Computed values

[transition-state theory on HSE06-D3(BJ)//r2SCAN+rVV10 (no better than guessing on published processes)] bare Si(100), with buckled dimers (p(2×2)) versus methylated amorphous SiO2 (a model of SiOCH), with 2.8 Si-CH3 and 1.4 OH per nm², initial uptake of SiH4 with no inhibitor, p_precursor = 10 Pa (remark: r2SCAN+rVV10 missed its lab check on sticking probabilities; first steps on ideal surfaces, not a film's selectivity; one patch of a glass that a learned potential made; the slab may have a lower form; this approach missed its lab check on selectivity): log10 uptake rate ratio (bare Si to SiOCH) at 400 °C = 11.0, log10 uptake rate ratio (bare Si to SiOCH) at 500 °C = 9.4, log10 uptake rate ratio (bare Si to SiOCH) at 600 °C = 7.5
[optB88-vdW//r2SCAN+rVV10] clean W(110) surface, reaction MoCp2H2 → C10H11Mo* + H* (by C-H scission; MoCp2H2 = bis(cyclopentadienyl)dihydridomolybdenum) at a full inhibitor layer of acetylacetone (enol) (bound by Hacac → C5H7O2* + ½ H2; 2.7 per nm²), lateral cell area: 1.48 nm² (remark: not checked against measurements; the inhibitors move aside, over an unknown barrier): energy of the transition state with respect to the separated reactants = 2.18 eV, Ea from the adsorbed state = 2.87 eV, reaction energy from the separated reactants to the adsorbed products = 1.53 eV
[PBEsol + a wind-force scattering model] molybdenum in Im-3m, jump of one solute Pd atom into a neighboring Mo vacancy, migration path of 2.73 Å, initial-to-final site vector (0.5, 0.5, 0.5) in crystal coordinates (remark: the same calculation in r2SCAN missed its lab check; its sign is often wrong in transition metals): wind effective charge–resistivity product K for current along the hop direction (negative if the atom is pushed with the electrons) = -132 μΩ-cm
[PBE0-D3(BJ)//ωB97X-D3(BJ)] gas-phase ligand-exchange intermediate (reactants TiI₄ + AlH(CH₃)₂, products TiHI₃ + Al(CH₃)₂I), singlet state, after bond formation but before bond cleavage (remark: not checked against measurements): enthalpy relative to the separated reactants at 298 K = -95.9 kJ/mol
[HSE06 ΔSCF on r2SCAN geometries] HfSiO4 in I41/amd, vacancy of O next to a vacancy of Si, charge -2, atom: Hf with 8 O at 1.99 to 2.69 Å, 2.6 Å from the defect (remark: such values missed their lab check, which had only other elements; the frozen core may make Hf's shifts 10 to 20% too large): Hf 4f BE shift vs. pristine crystal = -1.60 eV
[r2SCAN+rVV10] Cu(111) + 18.2 H/nm² (adsorbed on the bare surface), lateral cell area of 0.66 nm² (remark: from a provisional projection): mean H–Cu pair ICOHP at the fcc adsorption site (added H coordinated by 3 Cu) = -1.29 eV, mean ICOBI per H–Cu bond for H adsorbed in an fcc hollow and coordinated to 3 Cu = 0.16
[RPBE on rescaled r2SCAN geometries] molybdenum disilicide in I4/mmm, free-standing 1.28 nm diameter [001] nanowire, modeled as a periodic Mo₂₅Si₅₀ cell of 75 atoms (remark: functionals differ widely on its moments; its moments gain little, and may vanish with more k-points): largest atomic moment, m_max = 0.00 μB
[r2SCAN ΔSCF] melt-quenched amorphous InGaZnO₄ (quench rate 270 K/ps), O atom (neighbours In at 2.06 Å (which has 5 O), In at 2.06 Å (5 O), In at 2.10 Å (5 O); 3.3 Å from the defect) at an O vacancy (charge 0; the missing O was bonded to 2 In and 1 Ga; nearest metals Ga at 1.6 Å, In at 1.7 Å, In at 2.5 Å, In at 3.5 Å and In at 3.5 Å) (remark: not checked against measurements; a learned potential made the glass): core-electron binding energy shift ΔCEBE of O 1s from the O mean in the defect-free film = -0.46 eV